Within HSEsol, V substituting for Sn in HfSnS4 (space group P-3m1) (1 in 4) is found to have a calculated largest spacing between adjacent energy levels near the Fermi level of 0.864 eV, a cell spin magnetic moment of 1 μ_B and a max. atomic spin moment ms of 1.153 μ_B. Si substituting for As in Al2 As1 In2 P3 (space group Pm, no. 6) (on 1 of 4 sublattice sites) was studied in PBE, where its calculated largest spacing between adjacent energy levels near the Fermi level equals 0.742 eV and its calculated energy separation between the highest filled and lowest empty states equals 0.000 eV. Within RPBE, a neutral Pb vacancy defect (site 5 of 5) in Cd1 Pb5 S5 Te1 (space group P1, no. 1) (supercell of 24 atoms) is found to have a calculated largest spacing between adjacent energy levels near the Fermi level of 0.872 eV and a calculated energy separation between the highest filled and lowest empty states of 0.872 eV. Within HSE06@PBE, Ge substituting for Si (site 2 of 2) in Mg4 N8 Si3 Sn1 (space group C2, no. 5) (on 1 of 6 sublattice sites) is found to have a calculated largest spacing between adjacent energy levels near the Fermi level of 3.933 eV and a calculated energy separation between the highest filled and lowest empty states of 3.933 eV. A neutral N vacancy defect (next to 1 Ge and 3 Si) in ordered Ge1.5Si1.5N4 (space group R-3m, no. 166) (supercell of 28 atoms) was studied in PBEsol, where its calculated largest spacing between adjacent energy levels near the Fermi level equals 1.112 eV and its calculated energy separation between the highest filled and lowest empty states equals 0.000 eV. Within r2SCANh, ordered Sc0.75Al0.25N (space group Cmmm, no. 65) is found to have a calculated largest spacing between adjacent energy levels near the Fermi level of 1.233 eV and a calculated energy separation between the highest filled and lowest empty states of 1.233 eV. Within HSE03, Cd1 F6 Pt1 (space group R-3, no. 148) is found to have a calculated largest spacing between adjacent energy levels near the Fermi level of 3.911 eV and a calculated energy separation between the highest filled and lowest empty states of 3.911 eV. A neutral Sc vacancy (site 3 of 3) in Sc6InN7 (space group C2/m) (42-atom cell) was studied in PBE, where its calculated largest spacing between adjacent energy levels near the Fermi level equals 0.813 eV and its calculated energy separation between the highest filled and lowest empty states equals 0.000 eV.